## Cd2TiO4 (Fd-3m)
DFT (r2SCAN) results
calculated band gap: 2.94 eV